First-principles data

Within PBEsol, BaSr2NiS4 (No. 15) (remark: not the ground state) is found to have a ΔE_f of -1.61 eV atom⁻¹.
Within LDA, SrAu6F8 (No. 148) (remark: doubtful: it includes the strain energy of another functional's geometry) is found to have a ΔE_f of -1.14 eV atom⁻¹.
Within PBEsol+D3(BJ), RbSnAs (R3m) is found to have a ΔE_f of -0.39 eV atom⁻¹.
Within r2SCAN, Ag2Ni3Zn (No. 123) is found to have a ΔE_f of 0.14 eV atom⁻¹.
Within HSE06, Y2AgSn (No. 225) (remark: doubtful: it includes the strain energy of another functional's geometry) is found to have a ΔE_f of -0.60 eV atom⁻¹.
Within PBEsol, BeSnSb2 (No. 122) is found to have a ΔE_f of 0.03 eV atom⁻¹.
Within HSE06, PbMg2CdZn2Se6 (No. 8) is found to have a ΔE_f of -0.92 eV atom⁻¹.
Within BLYP, Y5GaN6 (No. 10) (remark: doubtful: it includes the strain energy of another functional's geometry) is found to have a ΔE_f of -1.37 eV atom⁻¹.
Sr3In4O9 (No. 155) was studied in PBEsol+D3, where its ΔE_f equals -2.21 eV atom⁻¹.
Within PBEsol, Ba2La2O2S3 (No. 12) is found to have a ΔE_f of -2.59 eV atom⁻¹.
Y2Zr2O7 (No. 12) was studied in r2SCAN+rVV10 (remark: doubtful: it includes the strain energy of another functional's geometry), where its ΔE_f equals -3.79 eV atom⁻¹. As measured, Y2Zr2O7 (Fm-3m) has a formation enthalpy of -985.18 kcal/mol (298 K).
Within HSE06, HfRh3B (No. 221) is found to have a ΔE_f of -1.01 eV atom⁻¹.
Within MS1, Ni2Co3 (No. 139) (remark: doubtful: it includes the strain energy of another functional's geometry) is found to have a ΔE_f of -0.02 eV atom⁻¹.
Within r2SCAN, Cu2HgSiSeTe3 (No. 8) is found to have a ΔE_f of -0.19 eV atom⁻¹.
Sc4AsSb2Bi (No. 10) was studied in r2SCAN, where its ΔE_f equals -1.15 eV atom⁻¹.
Within MS2, PbBe3TeSSe2 (No. 8) (remark: doubtful: it includes the strain energy of another functional's geometry) is found to have a ΔE_f of -0.50 eV atom⁻¹.
Within LDA, Al3InS2Se4 (No. 1) is found to have a ΔE_f of -0.86 eV atom⁻¹.
Mo4GaGe (No. 123) was studied in LDA (remark: doubtful: it includes the strain energy of another functional's geometry), where its ΔE_f equals -0.08 eV atom⁻¹.
BeZnTeS (Pm) was studied in r2SCAN+SOC, where its ΔE_f equals -0.71 eV atom⁻¹.
ordered Si0.5Ge0.25Sn0.25 (No. 156) was studied in vdW-DF3-opt1, where its ΔE_f equals 0.12 eV atom⁻¹.
Within r2SCAN+D3(BJ)-ATM+SOC, ordered BaTe0.25Se0.75 (No. 166) is found to have a ΔE_f of -2.33 eV atom⁻¹.
Within MACE-MPA-0 (machine-learned potential), Pt4Au (I4/m) is found to have a ΔE_f of 0.06 eV atom⁻¹.
Within r2SCAN+SOC, Hf2CuAl (No. 38) is found to have a ΔE_f of -0.27 eV atom⁻¹.
Within PET-OMat-S (machine-learned potential), MgCdSn2SbAs3 (Cm) is found to have a ΔE_f of -0.16 eV atom⁻¹.